DFT results

| Compound | Symmetry | Method | Remark | Computed E_gap [eV] |
|---|---|---|---|---|
| Cs3SbCl7 | #127 | r2SCAN+rVV10 | - | 0.39 |
| Zr4GeAs7 | Pm | r2SCAN meta-GGA | - | 0.00 |
| silver aluminum chloride AgAlCl4 | #82 | HSE06 hybrid DFT | - | 5.17 |
| thallium molybdenum oxide Tl2MoO4 | #5 | HSE06 hybrid DFT | - | 4.13 |
| Sr3Zn2O4Cl2 | #139 | HSE06 hybrid DFT | - | 1.91 |
| Cd2OS | #8 | HSE06 hybrid DFT | - | 1.19 |
| KNaPrTaO5 | #129 | HSE06 hybrid DFT | 4f levels left out | 4.91 |
| potassium barium neptunium fluoride K2BaNpF8 | #119 | r2SCAN+U | - | 2.64 |
| calcium zinc manganese oxide Ca3ZnMnO6 | #167 | GW (G0W0@r2SCAN) | - | 4.63 |
| α-KDyW2O8 | - | HSE06 hybrid DFT | 4f levels left out | 5.18 |
| Ti3Mo2Rh intermetallic | #123 | r2SCAN meta-GGA | - | 0.00 |
| Ca2SiSe4 | #40 | r2SCAN+rVV10 | - | 2.71 |
| radium copper scandium oxide Ra2CuScO4 | #123 | HSE06 hybrid DFT | - | 3.65 |
| Cs3NaMg2Pb2 | Pm | HSE06 hybrid DFT | - | 0.22 |
| Rb3Pb2Br3Cl4 | #44 | HSE06 hybrid DFT | - | 3.08 |
| Cs3AuTe2 | R-3c | r2SCAN+rVV10 | - | 2.25 |
| Sr4Te2SeS | #10 | r2SCAN+rVV10 | - | 2.04 |
| RbCePo2 | #194 | HSE06 hybrid DFT | - | 1.98 |
| francium copper titanium telluride Fr2Cu2TiTe4 | #21 | HSE06 hybrid DFT | - | 1.61 |
| CrSO4 | Cmcm | HSE06 hybrid DFT | - | 2.93 |
| barium hafnium molybdenum oxide Ba3Hf2MoO9 | #12 | HSE06 hybrid DFT | - | 1.28 |
| potassium ruthenium oxide KRu2O6 | #162 | r2SCAN meta-GGA | - | 0.00 |
| Ca4Ag2N | I41/amd | r2SCAN meta-GGA | - | 0.00 |
| thallium lead gold bromide Tl2PbAuBr6 | #2 | HSE06 hybrid DFT | - | 0.79 |